Computed values

r²SCAN+rVV10 predicts that Ba2ZnHfS5 [Cmc21] has an elastic modulus c$_{11}$ of 117 GPa, an elastic modulus c$_{12}$ of 30.1 GPa, an elastic modulus c$_{13}$ of 36.5 GPa, an elastic modulus c$_{22}$ of 67.2 GPa, an elastic modulus c$_{23}$ of 39.9 GPa and an elastic modulus c$_{33}$ of 77.8 GPa.

DFT-r2SCAN gives TaNb$_{14}$Pd [Cmmm] an elastic modulus c$_{11}$ of 263 GPa, an elastic modulus c$_{12}$ of 130 GPa, an elastic modulus c$_{13}$ of 144 GPa, an elastic modulus c$_{22}$ of 239 GPa, an elastic modulus c$_{23}$ of 165 GPa and an elastic modulus c$_{33}$ of 236 GPa.